Calculated properties

HISS predicts that cubic CaGeO3 perovskite (Pm-3m) has a calculated bandgap energy of 4.1 eV.
r2SCAN gives a BaYAg2(110) slab (P4/mmm, no. 123) (5.3 Å thick film) a work function of 2.6 eV.
HSE06 gives HfTaNb (P3m1) an electronic DOS in a window of about ±0.4 eV centered on the Fermi energy of 0.996 states/eV per atom.
r2SCAN gives an In-for-Si substitution (InSi) (site 1 of 6) in SnSi6C4Ge3 (P1, no. 1) (1 out of 18) a ΔE_sub of -1.3 eV.